First-principles data

At the r²SCAN+rVV10 level, the (100) surface of Sb2OSe2 in C2/m shows an ionization potential of 5.27 eV.
At the r²SCAN+rVV10 level, orthorhombic ordered CdTe0.75Se0.25(010) in No. 31 shows an ionization potential of 5.56 eV.